DFT results

crystal & symmetry & system & method & MLIP-BTE ⟨κ_lat⟩ at room temperature [W/mK] & highest principal lattice thermal conductivity at room temperature from the Peierls–Boltzmann equation with a machine-learned force field [W/mK] & smallest principal value of the MLIP-based BTE lattice thermal conductivity tensor at room temperature [W/mK] & κ_L anisotropy (max/min) at room temperature from the phonon BTE with an ML potential & directionally averaged lattice thermal conductivity κ_L of the isotopically pure crystal at room temperature from the phonon BTE with an ML potential [W/mK] & mean relative phonon linewidth at room temperature (BTE, machine-learning potential) [%] \\
\hline
AlGaO3 & R-3 & temperature: 300 & Boltzmann equation in PET-MAD, on a structure that the potential relaxed and DFT didn't & 15.19 & 16.76 & 14.41 & 1.16 & 15.31 & 1.34 \\
Cd2O8Sn3 & P63mc & temperature: 300 & Boltzmann equation in PET-MAD, on a structure that the potential relaxed and DFT didn't & 6.02 & 7.11 & 3.83 & 1.86 & 6.14 & 1.58 \\